DFT results

Compound, Space group, System, Method, Result
TiMnS4, P2/m, -, r2SCAN, density of electronic states g(E) within roughly 0.2 eV on either side of the Fermi level 0.077 states/eV per atom; spin polarization around the Fermi energy 58.04 %; maximum site-projected spin moment 3.050 μB
(100) GeLaNi surface, P4/nmm, 10.5 Å film, PBEsol, density of electronic states g(E) within roughly 0.2 eV on either side of the Fermi level 0.888 states/eV per atom
(10-10) Cu7Ni2 surface, P-31m, 3.7 Å film, r2SCAN+SOC, density of electronic states g(E) within roughly 0.2 eV on either side of the Fermi level 0.418 states/eV per atom; maximum site-projected spin moment 0.600 μB; maximum absolute m_orb over all atomic sites 0.038 μB
(100) Cu2Pd2Sn surface, C2/m, 12.6 Å film, r2SCAN+SOC, density of electronic states g(E) within roughly 0.2 eV on either side of the Fermi level 0.385 states/eV per atom
(010) CuInY4 surface, P21/m, 13.9 Å film, LDA, density of electronic states g(E) within roughly 0.2 eV on either side of the Fermi level 1.237 states/eV per atom
(110) CoMgRhSi surface, F-43m, 6.2 Å film, vdW-DF3-opt2, density of electronic states g(E) within roughly 0.2 eV on either side of the Fermi level 0.696 states/eV per atom
(010) orthorhombic copper germanium selenide surface, Imm2, 17.5 Å film, r2SCAN+D3(BJ), density of electronic states g(E) within roughly 0.2 eV on either side of the Fermi level 0.110 states/eV per atom
(100) AgF5K surface, C2/m, 12.7 Å film, r2SCAN+D3(BJ), density of electronic states g(E) within roughly 0.2 eV on either side of the Fermi level 0.068 states/eV per atom